Calculated properties

We ran HSE06-D3(BJ)//r2SCAN+rVV10 on the etch step (*N)2(*NH)Si(OH) + HF(g) → (*N)2SiF(OH)···*NH2 (HF adding across the Si-N back bond (to *NH)) on β-Si3N4(0001) slab capped with 6.0 OH/nm² and 6.0 NH/nm² (lateral cell size: 1.50 nm²) (remark: r2SCAN+rVV10 missed its lab check on barriers; the surface is metastable, as it has a lower form) and found that its reverse barrier is 0.20 eV. When the etch step COF2(g) → COF (on 1 Ge) + F (on 1 Ge) (COF2 breaking its C-F bond) on buckled-dimer p(2×2) phase of the pristine Ge(100) surface (lateral cell size: 1.28 nm²) is calculated with RPBE//r2SCAN+rVV10 (remark: not checked against measurements; the path starts from an adduct; the saddle covers only a later part of the step; the saddle covers only part of the step), the reverse barrier is 1.85 eV. We ran HSE06-D3(BJ)//r2SCAN+rVV10 on the etch step (*Si)SiF3 → *SiF + SiF2(g) (SiF2 leaving; once the site has reacted with 2 F2; Ge in place of one of the site's Si neighbours) on F-terminated Si(100)-(2×1), one F per dimer atom (in-plane supercell area: 1.18 nm2) (remark: r2SCAN+rVV10 missed its lab check on barriers) and found that its reverse barrier (from the adsorbed products) is 0.13 eV. We ran ωB97M-V//r2SCAN+rVV10 on the etch step *GaCl + HF(g) → *GaCl-F + H (on 1 N) (HF splitting its H-F bond) on GaN(0001) with Cl at three quarters of a monolayer relative to the top Ga layer (bonded neighbors of one Ga in the initial state: N (1.94 Å), N (1.95 Å), N (1.97 Å), Cl (2.17 Å), lateral cell area 1.05 nm²) (remark: not checked against measurements; a barrierless path may exist; a higher saddle may lie on the way; the polar slab has an unscreened field; the saddle covers only a later part of the step; the saddle covers only part of the step) and found that its reverse barrier is 0.66 eV. When the etch step (*O)SiF3 + HF(g) + H2O(g) → *OH + H2O(g) + SiF4(g) (HF breaking the last Si-O back bond, with H2O as the proton's relay; once the site has reacted with 2 HF) on low-cristobalite SiO2(101) with 4.9 NH2 per square nanometre (lateral cell size: 1.63 nm²) is calculated with rev-vdW-DF2//r2SCAN+rVV10 (remark: r2SCAN+rVV10 missed its lab check on barriers; a higher saddle may lie on the way; a lower path may exist; the saddle covers only a later part of the step; the saddle covers only part of the step; the surface is metastable, as it has a lower form), the reverse barrier (from the adsorbed products) is 0.33 eV. When the etch step F(g) → F (on its neighbour Si), with the surface's Si-Si parted (the first reaction of F• near the Ge-Si back bond of (*Ge)(*Si)(*SiF)GeF) on Si0.5Ge0.5(100) (2×1) reconstruction with one F on each atom of the dimers (near the site: one Si atom starts bonded to Si at 2.34, Si at 2.37, Si at 2.37, Ge at 2.40 Å, 1.22 nm² cell) is calculated with rev-vdW-DF2//r2SCAN+rVV10 (remark: r2SCAN+rVV10 missed its lab check on barriers; a barrierless path may exist; a lower path may exist; another bond may react more easily; one random arrangement of the alloy; semilocal DFT tends to lower or remove radicals' barriers; the etchant has already bound at the start; the saddle covers only part of the step; the saddle may be that of another motion), the reverse barrier is 0.40 eV.